First-principles data

Within r2SCAN meta-GGA, Rb2AcReN4 (Pmn21) is found to have a volume of 22 Å³/atom. Zr2TiZn5 (I4/mmm) was studied in r2SCAN meta-GGA, where its field gradient Vzz (Zr) equals 1.76 ×10²¹ V/m², its field gradient's asymmetry (Zr) equals 0.00, its quadrupole coupling size (Zr) equals 7.48 MHz, its highest NQR line (Zr) equals 2.24 MHz, its field gradient Vzz (Ti) equals -3.14 ×10²¹ V/m² and its field gradient's asymmetry (Ti) equals 0.00. La2Rh2Ga (Cmce) was studied in r2SCAN meta-GGA, where its interband ε2 (0.5 eV) equals 61, its interband ε2 (0.75 eV) equals 38, its interband ε2 (1 eV) equals 26, its interband ε2 (1.25 eV) equals 26, its interband ε2 (1.5 eV) equals 25 and its interband ε2 (2 eV) equals 20. Within r2SCAN+U, sodium tetrafluoroferrate (P21/c) (remark: elastically unstable) is found to have a density of 3.35 g/cm³. As measured, NaFeF4 (P21/c) has a density of 3.28 g/cm³ (NaNbO2F2 type, single crystal, measured density). Within GW (G0W0@r2SCAN), Pt2SnS6 (C2/m) is found to have a calculated least direct gap of 2.30 eV, a quasiparticle weight at valence top of 0.74, a quasiparticle weight at conduction bottom of 0.77, a calculated band gap with spin-orbit coupling of 2.03 eV and a calculated least direct gap with spin-orbit coupling of 2.30 eV. AcMgH5 (Cmcm) was studied in r2SCAN meta-GGA, where its mean Bader charge (Ac) equals 2.02 e, its mean Bader charge (Mg) equals 1.68 e and its mean Bader charge (H) equals -0.74 e. Within r2SCAN meta-GGA, Y2Pt4ZnAl3 (P-4m2) is found to have a shear modulus of 36.0 GPa, a Young's modulus of 99.6 GPa, a Poisson ratio of 0.38, a density of 10.1 g/cm³, a hydrostatic bulk modulus of 140 GPa and a universal anisotropy index of 1.7. Within r2SCAN meta-GGA, CrMn2GaN (P4/mmm) is found to have a bulk modulus of 122 GPa. Within r2SCAN meta-GGA, MoPd2Si3 (Pmc21) is found to have an interband ε2 (0.5 eV) of 25, an interband ε2 (0.75 eV) of 15, an interband ε2 (1 eV) of 12, an interband ε2 (1.25 eV) of 13, an interband ε2 (1.5 eV) of 16 and an interband ε2 (2 eV) of 18. Within r2SCAN+rVV10, Ba2NiBi5 (I4mm) is found to have a calculated band gap with spin-orbit coupling of 0.00 eV. Ag2BiAsTe4 (P2/m) was studied in HSE06 hybrid DFT, where its calculated band gap with spin-orbit coupling equals 0.00 eV. Within r2SCAN meta-GGA, Ti3VRh2 (Cmmm) (remark: metallic, and in good metals electrons carry most of the heat) is found to have a bulk over shear modulus of 2.37, a longitudinal sound speed of 6.12 km/s, a transverse sound speed of 3.18 km/s, a mean sound speed of 3.56 km/s, a Debye temperature of 433 K and a minimum lattice thermal conductivity of 1.2 W/(m K). Within r2SCAN meta-GGA, CaScGe (P4/nmm) is found to have a field gradient Vzz (Ca) of -1.16 ×10²¹ V/m², a field gradient's asymmetry (Ca) of 0.00, a quadrupole coupling size (Ca) of 1.14 MHz, a highest NQR line (Ca) of 0.245 MHz, a field gradient Vzz (Sc) of 0.66 ×10²¹ V/m² and a field gradient's asymmetry (Sc) of 0.00. Sc2Zr2O7 (C2/m) was studied in r2SCAN meta-GGA, where its nearest neighbours (Zr–O) equals 1.91 Å and its nearest neighbours (Sc–O) equals 2.04 Å. glaserite-type rubidium lutetium double phosphate was studied in r2SCAN meta-GGA, where its hole mass (in the ab plane) equals 8.8 m_e and its hole mass (along c) equals 3.1 m_e. Ca2NiPt3Ga4 (P-4m2) was studied in r2SCAN meta-GGA, where its mean Bader basin volume (Ca) equals 13.5 Å³, its mean Bader basin volume (Ni) equals 15.8 Å³, its mean Bader basin volume (Pt) equals 26.4 Å³ and its mean Bader basin volume (Ga) equals 15.0 Å³.